When As_Si at the (011) twin boundary of MnP-type NiSi (optimal segregation site, A = 0.66 nm² per solute atom) is calculated with r²SCAN, the distance from the As solute to the nearest Ni atom is 2.27 Å, the distance from the As solute to the nearest Si atom is 2.70 Å, the Bader charge on the As solute atom is -0.15 e and the Voronoi atomic volume of segregated As is 13.0 Å³.